First-principles data

| crystal | symmetry | functional | result |
|---|---|---|---|
| CaCu6Sb4 (calcium copper antimonide) | P-6 | r2SCAN | average QTAIM charge of Ca 1.40 e; average QTAIM charge of Cu -0.04 e; average QTAIM charge of Sb -0.28 e |
| AgPoF6 | Fm-3m | r2SCAN | Ag 4d PDOS per atom integrated over occupied states 9.5; normalized first moment of the occupied Ag 4d projected density of states about EF -1.81 eV; Po 6p PDOS per atom integrated over occupied states 1.2; normalized first moment of the occupied Po 6p projected density of states about EF -6.00 eV; F 2p PDOS per atom integrated over occupied states 5.5; normalized first moment of the occupied F 2p projected density of states about EF -3.77 eV |
| VSF3 | P21/c | r²SCAN+U | shear modulus of elasticity 17.3 GPa; elastic modulus 45.8 GPa; Poisson's ratio 0.33; mass density 3.15 g/cc; inverse volume compressibility 43.6 GPa; universal anisotropy index (5G_V/GR + KV/KR − 6) 1.6 |
| CuInSnSe4 (copper indium tin selenide) | I-4 | r²SCAN+rVV10 | Cu–Se nearest-neighbor distance 2.41 Å; Sn–Se nearest-neighbor distance 2.56 Å; In–Se nearest-neighbor distance 2.60 Å |